Calculated properties

According to HSE06 hybrid DFT, strontium nitride bromide(0001) surface (space group R$\bar{3}$m) (top layer a half layer of Br, then Sr, from the bulk band edges) has an electron affinity of 2.9 eV.
At the HSE06 hybrid DFT level, HfBa$_{2}$Te$_{2}$S$_{2}$(001) surface (space group I4/mmm) (top layer Te, then Ba, from the bulk band edges) shows an electron affinity of 4.3 eV.
At the r2SCAN+rVV10 level, the (102) surface of Cd3BeTe4 (space group I-42m) (ending in Te over Cd3BeTe2, from the bulk band edges) shows an electron affinity of 3.8 eV.
At the HSE06 hybrid DFT level, Mg$_{2}$SeS(10$\bar{1}$7) surface (space group R$\bar{3}$m) (top layer a half layer of S, then Mg, from the bulk band edges) shows an electron affinity of 3.1 eV.
According to HSE06 hybrid DFT, RuFeO$_{4}$(10$\bar{1}$) surface (space group P2$_{1}$/c) (top layer 2 O, then FeRu, from the bulk band edges) has an electron affinity of 6.6 eV.
According to HSE06 hybrid DFT, Sr$_{2}$SiS$_{4}$(001) surface (space group P2$_{1}$/m) (top layer Sr, then S, from the bulk band edges) has an electron affinity of 0.9 eV.
At the HSE06 hybrid DFT level, the (101) surface of NaLuP2S6 (space group P-1) (ending in S over S and S, from the bulk band edges) shows an electron affinity of 3.1 eV.
According to HSE06 hybrid DFT, Mg$_{7}$Sr$_{6}$H$_{26}$(001) surface (space group C2/m) (top layer 2 H, then 2 Mg, from the bulk band edges) has an electron affinity of 1.9 eV.
According to r2SCAN meta-GGA, BaZn$_{2}$B$_{2}$O$_{6}$(001) surface (space group P2$_{1}$2$_{1}$2$_{1}$) (top layer a half layer of O, then Ba, B, O, Zn, 3 O, Zn, BO, BO, Zn, 3 O, Zn, O, B, Ba, 2 O and Ba, from the bulk band edges) has an electron affinity of 1.7 eV.
According to HSE06 hybrid DFT, half-Heusler BiNiSc(100) surface (top layer a half layer of Ni, then ScBi, from the bulk band edges) has an electron affinity of 3.4 eV.
At the r2SCAN+rVV10 level, GaInCu$_{2}$Te$_{2}$Se$_{2}$(20$\bar{1}$) surface (space group C2) (top layer CuInSe$_{2}$, then Te, from the bulk band edges) shows an electron affinity of 4.5 eV.
At the HSE06 hybrid DFT level, Zn$_{2}$GeSiP$_{4}$(110) surface (space group I$\bar{4}$) (top layer ZnSiP$_{2}$, then ZnGeP$_{2}$, from the bulk band edges) shows an electron affinity of 4.0 eV.
According to r2SCAN meta-GGA, the (101) surface of YOF (space group Pnma) (ending in Y over F, from the bulk band edges) has an electron affinity of 0.4 eV.
According to HSE06 hybrid DFT, Cd$_{2}$GeAs$_{4}$(100) surface (space group Pnma) (top layer As, then Cd$_{2}$As, from the bulk band edges) has an electron affinity of 4.3 eV.
At the HSE06 hybrid DFT level, C$_{6}$H$_{5}$Br$_{3}$Se(010) surface (space group C2/c) (top layer a half layer of Br, then 2 Se, from the bulk band edges) shows an electron affinity of 4.6 eV.
According to r2SCAN meta-GGA, rock-salt calcium sulfide(210) surface (top layer CaS, then CaS, from the bulk band edges) has an electron affinity of 2.3 eV.